Computed values

Q: What does r²SCAN+rVV10 give for K2PaF7 (C2/c, monoclinic)?
A: The computed bandgap is 4.6 eV.